Calculations on tetragonal Lu2CrO6 (P42/nnm) with r2SCAN meta-GGA yield a heat of formation of -2.96 eV per atom.